## orthorhombic ScHfZrN3 (space group Imm2), spin-orbit: if heavy
Ziman's formula (on r2SCAN's electron-phonon coupling, with PBEsol's spin-orbit correction) results
temperature coefficient of the phonon-limited resistivity at 300 K (r2SCAN, with any spin-orbit correction): 0.455 % per K

## Cs4Li2WNiAs4 (space group I222)
HSE06 hybrid DFT results
theoretical E_gap: 0.74 eV

## La2BeGeO6 (space group C2)
HSE06 hybrid DFT results
theoretical direct gap Eg^dir: 5.79 eV

## orthorhombic WMoIrB2 (space group Imm2)
r2SCAN+rVV10 results
magnetization M: 0.00 Bohr magnetons per atom